{"formula": "Fr2Cu2VTe4", "sg": "C222, No. 21", "xc": "r2SCAN+rVV10", "mean Bader basin volume (Fr) [Å³]": 40.8, "mean Bader basin volume (Cu) [Å³]": 16.6, "mean Bader basin volume (V) [Å³]": 12.8, "mean Bader basin volume (Te) [Å³]": 41.4}
{"formula": "MgWRh2", "sg": "P4/mmm, No. 123", "xc": "DFT (r2SCAN)", "mean Bader basin volume (Mg) [Å³]": 5.2, "mean Bader basin volume (W) [Å³]": 13.8, "mean Bader basin volume (Rh) [Å³]": 20.0}
{"formula": "Ir(SO4)2", "sg": "C2/m, No. 12", "xc": "r2SCAN+rVV10", "mean Bader basin volume (Ir) [Å³]": 13.6, "mean Bader basin volume (S) [Å³]": 3.8, "mean Bader basin volume (O) [Å³]": 14.7}
{"formula": "Li3Y2ScS6", "sg": "C2/m, No. 12", "xc": "DFT (r2SCAN)", "mean Bader basin volume (Li) [Å³]": 3.9, "mean Bader basin volume (Y) [Å³]": 14.0, "mean Bader basin volume (Sc) [Å³]": 10.2, "mean Bader basin volume (S) [Å³]": 31.0}